wurtzite GaN (space group P63mc), Ga on N's site, charge +1, spin 3/2, about C3v symmetry, nucleus: Ga with 4 N at 1.92 to 1.95 Å, 4.99 Å from the atom with the most spin, mean of 6 alike; DD-PBE0 on HSE06 geometries; quadrupole coupling eQVzz/h of ⁶⁹Ga: -7.77 MHz; net spin on the atom (in its Voronoi cell): 0.008 electrons